Simulation summary

| Crystal | Space group | Case | Functional | Remark | Result |
|---|---|---|---|---|---|
| Mn_Si at the coincidence interface of tetragonal MoSi<sub>2</sub>(110) with 3C-SiC(111) terminated by Si | - | one solute atom per 0.71 nm², matched at 4:9 surface cells, rotated by 0.1°, SiC strained by -2% and -2.3% | r2SCAN | this method missed its lab check; an idealized interface, with no sites tried inside the SiC | Rice-Wang ΔW<sub>sep</sub> per solute, solute retained on the cleaved MoSi<sub>2</sub> surface (< 0 embrittling) -0.32 eV; solute-induced change in the work of separation per unit area, with the solute left on the MoSi<sub>2</sub> fracture surface -0.07 J/m2 |
| W<sub>2</sub>C | P-31m, no. 162 | Cl bound to the C vacancy, the lowest of the inequivalent C sites, Cl next to 6 W and 7 C, including the vacancy's formation, Cl taken from HCl with release of H2, removed C referred to the pure element | PBEsol on rescaled r2SCAN geometries | not checked against measurements | dissolution energy neglecting zero-point vibrations 5.53 eV; impurity solution energy after r2SCAN zero-point correction 5.53 eV |
| w-AlN | - | B<sub>Al</sub>-Ca<sub>Al</sub>, in its lowest form at each charge | r2SCAN | not checked against measurements | Ω<sub>rel</sub> at q = 0 8.2 Å^3; dE_f/dε for biaxial strain in the (001) plane, tension positive, q = 0 -232 meV/%; strain sensitivity of the defect formation energy under [100] uniaxial tensile stress, signed minimum over orientations (q = 0) -124 meV/%; strain derivative of the defect formation energy for uniaxial stress along [100] (tensile strain positive), charge state 0, maximum over defect orientations 1 meV/% |
| Be/Hf co-doped rocksalt AlN with 25% Be and 25% Hf on the cation sites | - | stress-free, one quasi-random Al24Be12Hf12N48 cell | r2SCAN+rVV10 | - | ECN(Al) 5.5; mean Al bond length 2.038 Å; ECN(Hf) 5.7; mean Hf bond length 2.151 Å; ECN(Be) 3.0; mean Be bond length 1.714 Å |
| α-cristobalite SiO2(101) with 4.9 single silanols per nm² | - | band of the Si-O stretch of OH bonded to Si (mixed with the motion of the slab's own bonds; one mode per cell) at the reacting site after the step O-HfCl3* + H2Se → O-HfCl2(SeH)* + HCl (earlier: HfCl4 binds at O-H and loses Cl as HCl), 1.6 nm² cell | HSE06-D3(BJ) | not checked against measurements; the product may have lower forms | out-of-plane IR intensity per cell 53 km/mol |
| InGaZnO<sub>4</sub> in the amorphous state | - | reaction In-O + HCl → In-Cl + H-O of one molecule with one In-O bond, at one 2.09 Å bond picked as typical, with the attacked In bonded to 5 O, and the leaving O to 1 Ga, 1 Zn and 1 In at angles of 102° and 137° to the bond, before the molecule comes | r2SCAN+rVV10 | a learned potential made the glass | atoms-in-molecules (AIM) charge on the In undergoing attack 1.93 e; net atomic charge of the leaving O from Bader analysis -1.29 e |
| post-reaction complex of the gas-phase protolysis ZrHF<sub>3</sub> + H<sub>2</sub> → ZrH<sub>2</sub>F<sub>2</sub> + HF | - | singlet | ωB97X-D3(BJ) | - | entropy relative to the separated reactants at 298 K and 1 bar -94.6 J/(mol K); sum of Hirshfeld charges on the atoms of the first reactant -0.06 e |
| amorphous mixed oxide of indium, gallium and zinc in the atomic proportions 1:3:2 | - | O atom (bonded to 1 In, 1 Ga and 1 Zn; 2.62 Å from the defect) at an O vacancy (charge +2; the missing O was bonded to 1 In, 1 Ga and 2 Zn; nearest metals Ga at 1.9 Å, Zn at 2.3 Å, Zn at 2.3 Å, In at 2.8 Å and Zn at 3.4 Å) | HSE06 on r2SCAN geometries | such values missed their lab check; a learned potential made the glass | ¹⁷O quadrupole coupling C_Q (eQV_zz/h) 5.41 MHz |
| corundum-type Ga<sub>2</sub>O<sub>3</sub> | - | Co<sub>Ga</sub> center | DD-RSH-CAM | less sure for a partly filled d or f shell; the host's gap may be too wide; this method missed its lab check | (0/2+) thermodynamic transition level above the valence band edge 1.36 eV; (0/2+) thermodynamic transition level below the conduction band edge 4.53 eV; (-/0) thermodynamic transition level above the valence band edge 3.30 eV; (-/0) thermodynamic transition level below the conduction band edge 2.59 eV |
| α-Al<sub>2</sub>O<sub>3</sub> | R-3c, no. 167 | Ta<sub>i</sub> center, charge +2, spin 1/2, about Ci symmetry, nucleus: O with 4 Al at 1.88 to 2.20 Å and 1 Ta at 2.11 Å, 2.11 Å from the atom with the most spin, mean of 2 alike | HSE06 | this charge is never the stable one; the sign means little, as η is near 1 | quadrupolar coupling constant χ of oxygen-17 -1.15 MHz; η 0.99 |
| bond-breaking step HCOOH* → HCO* + OH* on Ir(111) with a pre-adsorbed (Cp) layer of 1.9 nm⁻² | - | 1.61 nm² cell | r2SCAN+rVV10//rev-vdW-DF2 | the same calculation in rev-vdW-DF2 missed its lab check on clean surfaces' barriers; the layer has a lower arrangement that the search missed; any barrier to entering the layer is left out | E<sub>TS</sub> relative to the gas-phase reactant -0.59 eV |
| zinc-blende ZnS | F-43m, no. 216 | S<sub>Zn</sub> center, net spin 0 μB at charge 0 and 1 μB at charge -1 | HISS | - | mass-weighted lattice relaxation ΔQ between the 0 and -1 charge states 6.71 amu^½ Å; largest atomic displacement between the 0 and -1 charge states 0.59 Å |
| beryllium- and tin-codoped wurtzite AlN, with 25% and 25% of cation sites occupied, respectively | - | stress-free, one quasi-random Al24Be12Sn12N48 cell, uniform polarization reversal through the layered hexagonal structure | r2SCAN | the same calculation in r2SCAN+rVV10 missed its lab check; real films switch at far lower fields | intrinsic coercive field from max. dE/dP along the path, forward switching 26.9 MV/cm; intrinsic E<sub>c</sub> from the steepest slope of the path (backward) 26.4 MV/cm |
| clean monoclinic ZrO<sub>2</sub>(-111) slab | - | B atom (bonded to 3 Cl, and to O of the surface) of intact adsorbed BCl3, coverage 0.75 per nm² | r2SCAN ΔSCF on r2SCAN+rVV10 geometries | its lab check passed, but had no case like this | B 1s binding energy (referenced to the vacuum level of the adsorbate-free surface, calibrated to one measured line) 197.64 eV |
| Si<sub>0.75</sub>Ge<sub>0.25</sub>(001)/SiO<sub>2</sub> interface with Si<sub>0.75</sub>Ge<sub>0.25</sub> pseudomorphically strained to Si | - | Si dangling bond (backed by two Si and one Ge, a model of the Pb1 centre) near the interface, 1.0 Å into the Si0.75Ge0.25 from interface 1, total charge 0, reaction: Si-F + H2O → Si-OH + HF | RPBE | one path at one site in one model; a higher saddle may be missing; not checked against measurements | barrier for the forward reaction 1.43 eV; energy of the transition state relative to the final state 1.11 eV |
| clean GaAs(111)B-2×2 | - | reaction AsH2C(CH3)3(g) → AsHC(CH3)3* + H* (dissociative adsorption) at two atoms of one trimer (bare As and bare As), 1.66 nm² cell | RPBE//r2SCAN+rVV10 | not checked against measurements | energy of adsorption before reaction, with negative values for bound states 0.28 eV; reaction energy relative to the separated reactants 0.45 eV |
| 2H-WS2 | P63/mmc | C on S's site next to a vacancy of S, 2H polytype, at the measured lattice, charge -1, Cs but nearly C3v symmetry, atom: the defect's C, with 3 W as neighbours | r2SCAN | - | single-atom spring constant k<sub>max</sub> along the stiffest direction with all other atoms clamped 25.7 eV/Å²; on-site force constant along the intermediate principal axis (all other atoms fixed) 25.3 eV/Å²; smallest eigenvalue of the on-site force-constant matrix with all other atoms held fixed 12.0 eV/Å² |
| clean Si<sub>0.25</sub>Ge<sub>0.75</sub>(001)(2×1) | - | band of the symmetric As-H stretch of AsH2 bonded to Si (one mode per cell) at the reacting site after the step AsH3(g) → AsH2* + H* (at the two atoms of one dimer (bare Si and bare Si)), 2.5 nm² cell | r2SCAN+rVV10 | the product may have lower forms | harmonic vibrational frequency 2130 cm⁻¹; Morse-estimated fundamental ν<sub>01</sub> 2049 cm⁻¹; ω<sub>harm</sub> (D in place of H) 1516 cm⁻¹ |
| amorphous In-Ga oxide (In:Ga = 1:2) | - | O atom (neighbours Ga at 1.86 Å (which has 4 O), Ga at 1.88 Å (4 O), In at 2.10 Å (6 O); 2.23 Å from the defect) at an O vacancy (charge 0; the missing O was bonded to 3 In and 1 Ga; nearest metals In at 1.7 Å, Ga at 2.1 Å, In at 2.3 Å, In at 2.4 Å and Ga at 3.0 Å) | r2SCAN | such values missed their lab check; a learned potential made the glass | ¹⁷O quadrupole coupling C_Q (eQV_zz/h) 4.49 MHz; quadrupole asymmetry parameter η 0.17 |
| amorphous mixed oxide of indium, gallium and zinc in the atomic proportions 1:3:6 | - | Ga atom (bonded to 4 O; 3.39 Å from the defect) at an O vacancy holding two H (charge +2; as one H on metal and a hydroxyl; the missing O was bonded to 1 Ga and 3 Zn; nearest metals Ga at 1.6 Å, Zn at 2.1 Å, Zn at 2.1 Å, Zn at 2.6 Å and In at 3.4 Å) | HSE06 on r2SCAN geometries | such values missed their lab check; a learned potential made the glass | NQCC C_Q for Ga-71 -20.2 MHz |
| (-111) face of β-ZrF<sub>4</sub> | - | ligand transfer F* + AlCl(CH3)2 → CH3* + AlFCl(CH3), which hands CH3 to a top Zr atom (originally bonded to 6 F), 1.80 nm² cell | rev-vdW-DF2//r2SCAN+rVV10 | r2SCAN+rVV10 missed its lab check on barriers; a higher saddle may lie on the way; a lower path may exist; a more strongly bound state lies off this path; the barrier may be largely the molecule's release from another site | effective activation energy E<sub>a</sub>,eff (largest uphill climb from any state to a later one, desorption included) 1.56 eV |
| clean Ru(0001) surface | - | band of the C-H stretch of CH3 bonded to N (the highest in wavenumber of 7 such; 2 modes per cell) at the reacting site after the step Ta(NMe2)5 → Ta(NMe2)4* + NMe2*, 1.0 nm² cell | PBEsol | not checked against measurements; another conformer than in r2SCAN+rVV10; the product may have lower forms | out-of-plane IR intensity per cell 1.0 km/mol |
| Ge–Ge bond scission by OH⁻ in water for the germanium model cluster Ge(GeH<sub>3</sub>)(OH)<sub>2</sub>–GeH<sub>3</sub> | - | 1 further explicit water, etchant at 1 mol/L, associative path | LC-ωPBE-D3(BJ)/SMD//B3LYP-D4 | this method missed its lab check; with so few waters the separated reactants lie too high, so the etchant seems too reactive | G<sub>rel</sub> of the product complex (25 °C, reference: infinitely separated reactants) -10.5 kJ mol⁻¹ |
| atomic Al adsorbed on Al-terminated RuAl(100) precovered with 14.9 Al per nm² | - | 1.61 nm² cell | rev-vdW-DF2 | the layer is metastable | q<sub>ads</sub> (Bader) 0.09 e; work function change upon adsorption, ΔΦ 0.03 eV; top harmonic vibrational frequency of the adsorbed species 208 cm⁻¹ |